Ba2Mg12Al5 intermetallic in R-3m, #166, interchange of one Al atom and one Mg atom, charge: 0; r²SCAN; formation energy of a close antisite pair: -0.21 eV
MoRu7 intermetallic in P-6m2, #187, interchange of one Mo atom and one Ru atom, charge: 0; r²SCAN; formation energy of a close antisite pair: 0.15 eV
NiPt8 intermetallic in I4/mmm, #139, interchange of one Ni atom and one Pt atom, charge: 0; r²SCAN; formation energy of a close antisite pair: 0.12 eV
tetragonal Y2Ge2O7, interchange of one Ge atom and one Y atom, charge: 0; r²SCAN (remark: ends as another defect, in which an exchanged atom lies far from the site that it was given); formation energy of a close antisite pair: 3.87 eV